{"formula": "RbZn2AsH2", "sg": "Cmcm", "xc": "DFT (r2SCAN)", "distance to the next valence band [eV]": 0.36}
{"formula": "Cs3KAu2As2", "sg": "Pm", "xc": "r2SCAN+rVV10", "distance to the next valence band [eV]": 0.74}
{"formula": "Rb2KAsBr6", "sg": "Fm-3m", "xc": "r2SCAN+rVV10", "distance to the next valence band [eV]": 0.38}
{"formula": "K4Mo2O6S2·3H2O", "sg": "C2/c", "xc": "DFT (r2SCAN)", "distance to the next valence band [eV]": 0.00}
{"formula": "Ba7BrClF12", "sg": "P-6", "xc": "DFT (r2SCAN)", "distance to the next valence band [eV]": 0.11}
{"formula": "Ag2In2SnS6", "sg": "C2/m", "xc": "DFT (r2SCAN)", "distance to the next valence band [eV]": 0.30}
{"formula": "Tl2BaBe2F8", "sg": "R-3m", "xc": "r2SCAN+rVV10", "distance to the next valence band [eV]": 0.01}
{"formula": "Th3P4-type Th3Sb4", "xc": "r2SCAN+rVV10", "distance to the next valence band [eV]": 0.00}
{"formula": "Mg3AsP", "sg": "P21/m", "xc": "r2SCAN+rVV10", "distance to the next valence band [eV]": 0.21}
{"formula": "NaSnF5", "sg": "C2/c", "xc": "DFT (r2SCAN)", "distance to the next valence band [eV]": 0.00}
{"formula": "C14H14O2S2", "sg": "C2/c", "xc": "r2SCAN+rVV10", "distance to the next valence band [eV]": 0.00}
{"formula": "TlSn2Cl5", "sg": "I4/mcm", "xc": "r2SCAN+rVV10", "distance to the next valence band [eV]": 0.05}